Crystal; Space group; Case; Method; Remark; Defect formation energy [eV]
BaS2; C2/c; neutral Ba vacancy, 24-atom cell, S-rich; MACE-MPA-0+D3(BJ) (machine-learned potential); -; 1.42
ordered GeS0.2Te0.8; Cm; neutral vacant tellurium site (VTe) (site 4 of 4), 30 atoms per supercell, pure elements as reference; PET-OMAD-S (machine-learned potential); -; 2.21
TiSn3S7Se; -; neutral vacant tin site (VSn) (next to 5 S and 1 Se) in a sheet, 36 atoms per supercell, pure elements as reference; SCAN; doubtful: it includes the strain energy of another functional's geometry; 3.36
Mg5ZnS6; Cmmm; neutral vacant magnesium site (VMg) (site 3 of 3), 24 atoms per supercell, pure elements as reference; SevenNet-0 (machine-learned potential); -; 4.46
ordered In0.5Ga0.5P0.25As0.75; R3m; neutral vacant indium site (VIn) (next to 3 As and 1 P), 32 atoms per supercell, pure elements as reference; SevenNet-0 (machine-learned potential); -; 1.94
Nb3Sb; Pm-3n; neutral Sb vacancy, 32-atom cell, Nb-rich; r2SCAN; -; 4.18
ullmannite-type NiSbSe; -; neutral selenium-on-nickel antisite defect (SeNi), 24 atoms per supercell, pure elements as reference; PET-OMat-S (machine-learned potential); -; 1.71
K2SnO3 (potassium stannate); Pnma; neutral vacant potassium site (VK), 24 atoms per supercell, pure elements as reference; PBEsol; -; 3.93
ordered Cd0.5Zn0.5O; P3m1; neutral vacant cadmium site (VCd), 36 atoms per supercell, pure elements as reference; MACE-MPA-0 (machine-learned potential); -; 3.85
Ge3Si11; R3m; neutral vacant silicon site (VSi) (site 5 of 11), in the silicon-rich limit, using a cell of 42 atoms; PBEsol; -; 3.06
PtCuAl4; R-3m; neutral Pt-on-Al antisite (10-fold site), 24-atom cell, from the pure elements; AM05; doubtful: it includes the strain energy of another functional's geometry; -0.13
ordered Ge0.3Si0.7; Imm2; neutral silicon-on-germanium antisite defect (SiGe) (site 1 of 2), in the silicon-rich limit, using a cell of 30 atoms; PBE; doubtful: it includes the strain energy of another functional's geometry; -0.01
In4Sb2AsP; P-42m; neutral P-on-Sb antisite, 32-atom cell, from the pure elements; PBE; -; -0.20
rock-salt cesium chloride; Fm-3m; neutral chlorine interstitial (Cl_i), in the cesium-rich limit, using a cell of 32 atoms; LDA; doubtful: it includes the strain energy of another functional's geometry; 5.27
CaIn; I4/mmm; neutral C interstitial, 32-atom cell, In-rich; PBEsol; -; 1.73
ordered Zn0.25Cd0.75S; Cm; neutral vacant sulfur site (VS) (site 1 of 4), 32 atoms per supercell, pure elements as reference; LDA; -; 2.96
Na2SeO4; Fddd; neutral O vacancy, 28-atom cell, from the pure elements; PBE; -; 1.20
Ag6ZnSn; Pmm2; neutral Ag-on-Sn antisite, 32-atom cell, from the pure elements; SCAN; doubtful: it includes the strain energy of another functional's geometry; -0.19
ordered Ga0.5Al0.5BN2; P3m1; neutral aluminum-on-boron antisite defect (AlB) (4-fold site), 32 atoms per supercell, pure elements as reference; PBEsol; doubtful: it includes the strain energy of another functional's geometry; -0.32
GaP (gallium phosphide); C2/m; neutral gallium interstitial (Ga_i), in-plane strain: -1% biaxial, plane: (11-20), cell size: 36 atoms, μ_Ga at the Ga-rich limit; PBEsol; -; 2.71
Ga4AsSb3; Amm2; neutral As vacancy, 32-atom cell, from the pure elements; PBE; -; 2.77
CdZn5S3Se3; P3m1; neutral sulfur-on-selenium antisite defect (SSe) (next to 3 Cd and 1 Zn), 36 atoms per supercell, pure elements as reference; PBEsol; -; -0.36
Cs3La3Si2I4; Cc; neutral vacant silicon site (VSi) (site 1 of 2), 24 atoms per supercell, pure elements as reference; PBE; -; 2.10
NaAuF4 (sodium tetrafluoroaurate); I4/mcm; neutral vacant gold site (VAu), 24 atoms per supercell, pure elements as reference; SevenNet-0 (machine-learned potential); -; 4.35
B2 TiRu; -; neutral vacant titanium site (VTi), in the titanium-rich limit, using a cell of 32 atoms; r2SCAN; -; 4.17
Hf2ZrSnO8; Fmm2; neutral vacant oxygen site (VO) (3-fold site), 24 atoms per supercell, pure elements as reference; LDA; doubtful: it includes the strain energy of another functional's geometry; 3.96
Co3NiSi8; Cmmm; neutral silicon-on-cobalt antisite defect (SiCo) (site 1 of 2), 24 atoms per supercell, pure elements as reference; SevenNet-0 (machine-learned potential); -; 2.52
NiB (nickel monoboride); Cmcm; neutral vacant nickel site (VNi), in the boron-rich limit, using a cell of 24 atoms; PET-MAD-S 1.6 (machine-learned potential); -; 1.25
SnPt3SSe7; Pm; neutral vacant platinum site (VPt) (next to 1 S and 5 Se), 24 atoms per supercell, pure elements as reference; PET-OMat-S (machine-learned potential); doubtful: it includes the strain energy of another functional's geometry; 2.65
ordered GaSe0.75S0.25; P3m1; neutral sulfur-on-selenium antisite defect (SSe) (site 4 of 6), 48 atoms per supercell, pure elements as reference; PET-OMat-S (machine-learned potential); doubtful: it includes the strain energy of another functional's geometry; -0.22
cubic Laves phase HfZn2; -; neutral vacant zinc site (VZn), in the hafnium-rich limit, using a cell of 24 atoms; PET-OMat-S (machine-learned potential); -; 1.36
ordered GaP0.6As0.4; Cm; neutral vacant arsenic site (VAs) (site 1 of 2), 30 atoms per supercell, pure elements as reference; PBEsol+D3(BJ); doubtful: it includes the strain energy of another functional's geometry; 2.97